Calculated properties

r2SCAN meta-GGA gives Be₂ZnSe₃ (Cc) (remark: signs depend on the cell's orientation) a piezoelectric coefficient e11 of -0.12 C/m2, a piezoelectric coefficient e12 of 0.11 C/m2, a piezoelectric coefficient e13 of 0.00 C/m2, a piezoelectric coefficient e15 of -0.08 C/m2, a piezoelectric coefficient e24 of -0.07 C/m2 and a piezoelectric coefficient e26 of 0.10 C/m2.
r2SCAN meta-GGA gives Ba4Ta2WO12 (R3m) (remark: signs depend on the cell's orientation) a piezoelectric coefficient e15 of -0.30 C/m2, a piezoelectric coefficient e22 of -0.16 C/m2, a piezoelectric coefficient e31 of -0.20 C/m2 and a piezoelectric coefficient e33 of -0.17 C/m2.
r²SCAN+rVV10 and r²SCAN gives CdMg₂Se₃ (Cc) (remark: signs depend on the cell's orientation) a piezoelectric coefficient e11 of 0.20 C/m2, a piezoelectric coefficient e12 of -0.19 C/m2, a piezoelectric coefficient e13 of 0.00 C/m2, a piezoelectric coefficient e15 of 0.14 C/m2, a piezoelectric coefficient e24 of 0.14 C/m2 and a piezoelectric coefficient e26 of -0.19 C/m2.
r²SCAN+rVV10 and r²SCAN predicts that defect chalcopyrite Ga₂HgTe₄ (I-4) (remark: signs depend on the cell's orientation) has a piezoelectric coefficient e14 of 0.16 C/m2, a piezoelectric coefficient e15 of -0.03 C/m2, a piezoelectric coefficient e31 of 0.02 C/m2 and a piezoelectric coefficient e36 of 0.15 C/m2.
r²SCAN+rVV10 and r²SCAN gives CuBaAs (P-6m2) (remark: signs depend on the cell's orientation) a piezoelectric coefficient e22 of -0.30 C/m2.
PBEsol+U gives V₂La₅O₁₂ (C2) (remark: signs depend on the cell's orientation) a piezoelectric coefficient e14 of -0.18 C/m2, a piezoelectric coefficient e16 of 0.13 C/m2, a piezoelectric coefficient e21 of -0.24 C/m2, a piezoelectric coefficient e22 of -1.19 C/m2, a piezoelectric coefficient e23 of -0.35 C/m2 and a piezoelectric coefficient e25 of 0.05 C/m2.
r²SCAN+rVV10 and r²SCAN predicts that GaBe₂CuTe₄ (I-42m) (remark: signs depend on the cell's orientation) has a piezoelectric coefficient e14 of -0.17 C/m2 and a piezoelectric coefficient e36 of -0.10 C/m2.
r2SCAN meta-GGA gives tetragonal Ho₂Ge₂O₇ (remark: signs depend on the cell's orientation) a piezoelectric coefficient e14 of -0.09 C/m2.
r2SCAN meta-GGA gives IrSi₃P₂ (P1) (remark: signs depend on the cell's orientation) a piezoelectric coefficient e31 of -0.04 C/m2, a piezoelectric coefficient e32 of -0.01 C/m2, a piezoelectric coefficient e33 of -0.09 C/m2, a piezoelectric coefficient e34 of 0.00 C/m2, a piezoelectric coefficient e35 of -0.06 C/m2 and a piezoelectric coefficient e36 of -0.02 C/m2.
r²SCAN+rVV10 and r²SCAN gives ZnGaAlTe3Se (P1) (remark: signs depend on the cell's orientation) a piezoelectric coefficient e11 of -0.01 C/m2, a piezoelectric coefficient e12 of 0.01 C/m2, a piezoelectric coefficient e13 of 0.01 C/m2, a piezoelectric coefficient e14 of -0.05 C/m2, a piezoelectric coefficient e15 of -0.05 C/m2 and a piezoelectric coefficient e16 of 0.00 C/m2.
r²SCAN+rVV10 and r²SCAN gives AlInZnSe₄ (I-4) (remark: signs depend on the cell's orientation) a piezoelectric coefficient e14 of 0.16 C/m2, a piezoelectric coefficient e15 of 0.00 C/m2, a piezoelectric coefficient e31 of 0.00 C/m2 and a piezoelectric coefficient e36 of 0.19 C/m2.
r²SCAN+rVV10 and r²SCAN predicts that Na(CH4ON2)Cl·H2O (C2) (remark: signs depend on the cell's orientation) has a piezoelectric coefficient e14 of 0.01 C/m2, a piezoelectric coefficient e16 of -0.01 C/m2, a piezoelectric coefficient e21 of -0.08 C/m2, a piezoelectric coefficient e22 of -0.05 C/m2, a piezoelectric coefficient e23 of 0.00 C/m2 and a piezoelectric coefficient e25 of 0.07 C/m2.
r²SCAN+rVV10 and r²SCAN predicts that PtP₂S₆ (C2) (remark: signs depend on the cell's orientation) has a piezoelectric coefficient e14 of -0.01 C/m2, a piezoelectric coefficient e16 of -0.20 C/m2, a piezoelectric coefficient e21 of -0.19 C/m2, a piezoelectric coefficient e22 of 0.20 C/m2, a piezoelectric coefficient e23 of 0.01 C/m2 and a piezoelectric coefficient e25 of -0.02 C/m2.
r²SCAN+U and HSE06 gives NiW₃P₆O₂₄ (P1) (remark: signs depend on the cell's orientation) a piezoelectric coefficient e31 of 0.13 C/m2, a piezoelectric coefficient e32 of 0.12 C/m2, a piezoelectric coefficient e33 of -0.13 C/m2, a piezoelectric coefficient e34 of -0.04 C/m2, a piezoelectric coefficient e35 of 0.04 C/m2 and a piezoelectric coefficient e36 of -0.04 C/m2.
r²SCAN+rVV10 and r²SCAN gives HgMg₂Se₃ (Cc) (remark: signs depend on the cell's orientation) a piezoelectric coefficient e11 of 0.23 C/m2, a piezoelectric coefficient e12 of -0.22 C/m2, a piezoelectric coefficient e13 of 0.00 C/m2, a piezoelectric coefficient e15 of 0.16 C/m2, a piezoelectric coefficient e24 of 0.17 C/m2 and a piezoelectric coefficient e26 of -0.21 C/m2.
r²SCAN+rVV10 and r²SCAN predicts that Zn₄CdTe₅ (P3m1) (remark: signs depend on the cell's orientation) has a piezoelectric coefficient e15 of -0.03 C/m2, a piezoelectric coefficient e22 of 0.05 C/m2, a piezoelectric coefficient e31 of -0.03 C/m2 and a piezoelectric coefficient e33 of -0.07 C/m2.